When the reaction HfCp(NMe2)3 → Hf(C5H5)(NMe2)2* + NMe2* (HfCp(NMe2)3 = (cyclopentadienyl)tris(dimethylamido)hafnium) at a full inhibitor layer of aniline (bound by aniline → C6H6N* + ½ H2; 1.9 per nm²) on bare Ru(0001) (1.57 nm² cell, gas at 10 Pa) is calculated with transition-state theory on optB88-vdW//r2SCAN+rVV10 (remark: not checked against measurements; an unconfirmed saddle; with estimated vibrations), the log10 of the site-normalised net rate (s⁻¹) at 150 °C, parallel reactions not considered is -20.9, the log10 of the site-normalised net rate (s⁻¹) at 250 °C, parallel reactions not considered is -18.2 and the log10 of the site-normalised net rate (s⁻¹) at 350 °C, parallel reactions not considered is -16.4. When CH2OH adsorbed on Al/Ni-terminated NiAl(110) is calculated with optB88-vdW//rev-vdW-DF2 (remark: the same calculation in rev-vdW-DF2 missed its lab check), the formation energy referenced to gas-phase CH4, H2O and H2 is 1.26 eV. We ran r2SCAN ΔSCF on r2SCAN+rVV10 geometries on a C atom (in C4H8O; bonded to 2 H and 2 C; one of 2 alike) of reacted butanal (inserted into a surface Si-N bond) on amorphous Si3N4 with 4.3 NH2 and 4.3 NH per nm² (coverage 0.86 per nm²) (remark: its lab check passed, but had no case like this; one small patch, and a learned potential made the glass; the surface is metastable, as it has a lower form; other products may be lower) and found that its C 1s XPS binding energy referred to the vacuum level of the surface before adsorption and calibrated to a single measured peak is 289.07 eV. We ran rev-vdW-DF2 on Mo in place of one Ru atom 1.3 Å below the Al-terminated RuAl(100) surface (remark: this method missed its lab check on pure metals) and found that its substitution energy E_sub (Mo on the Ru site, elemental solid reference states) is 1.74 eV and its E_seg (vs. equivalent site 4.3 Å deep, negative when this site is preferred) is 0.67 eV. We ran hybrid DFT (HSE06) on a doubly H-occupied O vacancy in amorphous indium gallium zinc oxide (In:Ga:Zn = 3:1:1) (mean across sites) (remark: a learned potential made the glass; not checked against measurements) and found that its lowest single-jump barrier, M–H → M′–H, charge 0 is 0.62 eV and its metal-to-oxygen transfer barrier for one of two metal-bound H (lowest single hop, giving M–H and OH, charge state 0) is 1.33 eV. We ran DFT (r2SCAN) on an In atom (bonded to 7 O; to 6 O without the defect; 2.88 Å from the defect) at interstitial H (charge -1; as a hydroxyl; nearest metals In at 2.4 Å, In at 2.5 Å, In at 2.8 Å, In at 2.9 Å and In at 2.9 Å) in a-InGaZnO (In:Ga:Zn = 4:1:1) (remark: not checked against measurements; a learned potential made the glass; it may ionize in a larger cell; metals trap two of the electrons, and in HSE06 such forms are almost never as stable as charge +1; includes a lasting rearrangement of the glass; without the cell's charged background, about 0.2 eV higher per unit of positive charge; with the core hole its sign may differ) and found that its In 1s XPS binding energy shift (initial-state approximation) referenced to the mean of all In sites in the defect-free film is 0.00 eV and its initial-state In 1s core-level shift (CLS) from the same atom's binding energy in the pristine structure is 0.34 eV. We ran DFT (r2SCAN) on an O atom (bonded to 2 In and 1 Ga; 3.03 Å from the defect) at interstitial H (charge -1; as H on metal; nearest metals Zn at 1.7 Å, In at 2.0 Å, Ga at 2.5 Å, Zn at 3.0 Å and In at 3.1 Å) in amorphous In-Ga-Zn oxide (In:Ga:Zn = 4:2:3) (remark: such values missed their lab check; a learned potential made the glass; usually not the lowest form at this charge; includes a lasting rearrangement of the glass) and found that its C_Q (e²qQ/h) of ¹⁷O is 4.67 MHz and its asymmetry parameter of the nuclear quadrupole interaction is 0.70. We ran r2SCAN+rVV10 on a C atom (bonded to H, 2 C and Ru; one of 4 alike) of intact adsorbed (benzene)(1,3-cyclohexadiene)ruthenium on bare Mo(110) surface (surface concentration Γ = 0.89 nm⁻²) (remark: partly dissociated, with a bond stretched by over 18%) and found that its bond distance R(C–H) is 1.09 Å, its d_min(C–C) is 1.42 Å, its upper end of the C–C bond-length range is 1.52 Å, its bond distance R(C–Ru) is 2.19 Å and its height z (z = 0 at the top heavy atom of the adsorbate-free surface) is 3.6 Å.